Calculated properties

| formula | case | method | remark | thermochemical threshold energy at 0 K [eV] |
|---|---|---|---|---|
| the gas-phase dissociative ionization e⁻ + La(NH2)(NMe2)2 → La(NMe2)2⁺ + NH2 + 2 e⁻ | - | r2SCAN-D4//ωB97X-D3(BJ) | not checked against measurements | 8.37 |
| gas-phase dissociative ionization e⁻ + Hf(MeCp)(NMe2)3 → Hf(MeCp)(NMe2)2 + NMe2⁺ (rearranged) + 2 e⁻ | - | PBE0-D3(BJ)//ωB97X-D3(BJ) | not checked against measurements | 9.62 |
| gas-phase dissociative ionization e⁻ + MoCpMe2 → MoCpMe⁺ + CH3 + 2 e⁻ | - | CCSD(T)//ωB97X-D3(BJ) | not checked against measurements; a ground state's spin is unsure | 8.54 |
| gas-phase dissociative ionization e⁻ + ScEt3 → ScEt2⁺ (rearranged) + C2H5 + 2 e⁻ | - | PBE0-D3(BJ)//ωB97X-D3(BJ) | not checked against measurements | 8.03 |
| gas-phase ion-pair formation e⁻ + GaCl2(SMe) → GaCl2⁻ + SMe⁺ (rearranged) + e⁻ | - | ωB97M-V//ωB97X-D3(BJ) | not checked against measurements | 7.99 |
| gas-phase dissociative electron attachment e⁻ + Nb(SiMe3)Cl4 → Nb(SiMe3)Cl3⁻ + Cl | - | PBE0-D3(BJ)//ωB97X-D3(BJ) | not checked against measurements | 1.08 |
| the gas-phase dissociative ionization e⁻ + Mg(OH)(dmap) → Mg(OH) + dmap⁺ (rearranged) + 2 e⁻ | dmap: 1-dimethylamino-2-propoxo | B2GP-PLYP-D3(BJ)//ωB97X-D3(BJ) | not checked against measurements | 9.16 |
| the gas-phase dissociative electron attachment e⁻ + LaCl3(SMe2) → LaCl3⁻ + Me2S | - | CCSD(T)//ωB97X-D3(BJ) | not checked against measurements | -0.42 |
| gas-phase dissociative ionization e⁻ + TiCpBr2 → TiBr2⁺ + Cp + 2 e⁻ | - | CCSD(T)//ωB97X-D3(BJ) | not checked against measurements; some of this molecule's thresholds have a large triples correction | 12.28 |
| gas-phase ion-pair formation e⁻ + La(NH2)(OEt)2 → La(OEt)2⁺ + NH2⁻ + e⁻ | - | ωB97M-V//ωB97X-D3(BJ) | not checked against measurements | 7.94 |
| gas-phase ion-pair formation e⁻ + SbCl2(OtBu) → SbCl2⁻ + OtBu⁺ (rearranged) + e⁻ | - | CCSD(T)//ωB97X-D3(BJ) | not checked against measurements; a ground state's spin is unsure | 7.29 |
| gas-phase dissociative ionization e⁻ + CoCp(CO)(NCMe) → Co(CO)(NCMe) + Cp⁺ + 2 e⁻ | NCMe: acetonitrile | ωB97M-V//ωB97X-D3(BJ) | not checked against measurements; a ground state's spin is unsure | 11.02 |